## LaAuSe2 (Pnnm)
GGA-PBEsol results
softest optical mode frequency at q = 0 (negative if unstable): 11.49 1/cm
average electronic part of the relative permittivity: 9.110
static refractive index n(0) averaged over directions: 3.018

## Sr2Cd2SiGe (P4mm), on the lattice of Sr2Mg2SiGe
mBEEF results
average DOS within approximately ±0.2 eV of the Fermi level: 0.178 states/eV per atom

## SrPdH6 (R-3m)
TASK results
calculated band gap: 2.93 eV

## V3Mo3Si2 (R32)
GGA-PBEsol results
ΔEf: -0.54 eV per atom

## HfTa3Nb2C6 (P3m1)
revTPSS results
average DOS within approximately ±0.4 eV of the Fermi level: 0.309 states/eV per atom

## YAl2 (P6/mmm), +1% biaxial strain in the (0001) plane
MACE-MPA-0 (machine-learned potential) results
softest optical mode frequency at q = 0 (negative if unstable): 145.4 1/cm

## SrPtSn2Si (I4mm)
HISS results
average DOS within approximately ±0.2 eV of the Fermi level: 0.202 states/eV per atom

## HfSn3Zr4P2 (Fmmm)
GGA-PBEsol results
softest optical mode frequency at q = 0 (negative if unstable): -156.8 1/cm

## Rb2AuI (R-3m)
SG4 results
remark: doubtful
conduction-band effective mass: 0.51 m_e

## Ga3AlSb4 (Pm)
optB88-vdW results
volume: 30.4 Å3/atom

## W2CrSe4Te2 (P3m1)
LDA+U results
remark: not the ground state; doubtful
volume: 21.3 Å3/atom

## Cs2CdS2 (Ibam), +1.6% (010) biaxial strain
GGA-PBEsol results
calculated band gap: 2.23 eV

## SnZnS2 (P6_3mc)
optB88-vdW results
ΔEf: -0.72 eV per atom

## K3RbAg2Bi2 (Pm)
GGA-PBEsol results
volume: 35.6 Å3/atom

## Li2MgBr2Cl2 (Cmmm)
r²SCAN+D3(BJ)-ATM results
largest normal-mode wavenumber at the simulation cell's Brillouin-zone center: 358.9 1/cm

## Cd3S2Se (R3m)
GGA-PBEsol results
softest optical mode frequency at q = 0 (negative if unstable): 33.35 1/cm